DFT results

rhombohedral Cd2AsCl (R3m, No. 160), +2.4% (0001) biaxial strain by DFT (PBEsol) -> lattice constant a 4.509 Å, lattice constant c 19.98 Å, density 4.748 g/cm³, mean distance to the nearest neighbour 2.615 Å, shortest distance from As to its first shell of neighbours 2.527 Å, longest distance from As to its first shell of neighbours 2.608 Å